Computed values

TaSbO4 (space group Pna2_1) was studied in hybrid DFT (HSE06), where its energy of formation equals -2.27 eV per atom.

Within hybrid DFT (HSE06), La3YO6 (space group R-3) is found to have an energy of formation of -3.58 eV per atom.

Mg31Zn8RuO40 (space group P4/mmm) was studied in DFT (r2SCAN), where its energy of formation equals -2.62 eV per atom.

ZnZr2N3 (space group R3m) was studied in DFT (r2SCAN), where its energy of formation equals -1.35 eV per atom.

Fe7Ni8Si8 (space group F-43m) was studied in DFT (r2SCAN), where its energy of formation equals -0.14 eV per atom.

Li2TaNbO4 (space group Pm) was studied in r2SCAN+rVV10, where its energy of formation equals -2.48 eV per atom.

Within DFT (r2SCAN), Mg6Ni13Rh3Si7 (space group R3m) is found to have an energy of formation of -0.55 eV per atom.

Within vdW-DF-cx, BiSeS (space group Cmc2_1) is found to have an energy of formation of -0.30 eV per atom.